1. YAuSTe (R-3m): HSE06 calculated direct band gap 0.588 eV